Q: What does GGA-PBE give for AlN (space group F-43m)?
A: The energy difference ΔE with respect to the wurtzite phase is 20.80 meV/atom.